Computed values

HSE06 on r2SCAN geometries gives an O atom (bonded to 1 In, 1 Ga and 2 Zn; 3.39 Å from the defect) at an O vacancy (charge +2; the missing O was bonded to 2 Ga and 1 Zn; nearest metals Ga at 2.3 Å, Zn at 2.6 Å, Ga at 3.0 Å, Ga at 3.4 Å and Zn at 3.4 Å) in a-InGaZnO₄ (remark: such values missed their lab check; a learned potential made the glass) a ¹⁷O quadrupole coupling C_Q (eQV_zz/h) of 2.08 MHz.